First-principles data

hBN with C on B(0,-1) B(0,0) B(2,1) N(0,-1) N(0,1) N(1,0) at (+1, +1)% strain; ΔSCF with r²SCAN; triplet energy relative to the ground state: 1.16 eV